DFT results

| Compound | Symmetry | System | Theory | Result |
|---|---|---|---|---|
| TiV3CN3 | Pm-3m | - | DFT (LDA) | density of states N(E) averaged over approximately EF ± 0.2 eV 0.652 states/eV per atom |
| Zr2MoAu | Fm-3m | - | DFT-r2SCAN | density of states N(E) averaged over approximately EF ± 0.2 eV 0.765 states/eV per atom; Fermi-surface average of vF 4.342 10⁵ m/s; Drude ħω_p (rms average over x, y and z) 4.875 eV; product of resistivity and electron mean free path, averaged over directions 9.905 10⁻¹⁶ Ω m² |
| TiCoZn | Cmcm, orthorhombic | in the unit cell of ZrCoZn | DFT-HSE06 | density of states N(E) averaged over approximately EF ± 0.2 eV 0.400 states/eV per atom |
| TiPd2Cu | I4/mmm, tetragonal | - | vdW-DF3-opt2 | density of states N(E) averaged over approximately EF ± 0.2 eV 0.485 states/eV per atom; Fermi-surface average of vF 4.056 10⁵ m/s |